Calculations on cubic intermetallic TiMn$_2$ (Fd$\bar{3}$m) (all spins aligned parallel) with DFT-LDA yield a net moment of 0.01 μB/atom.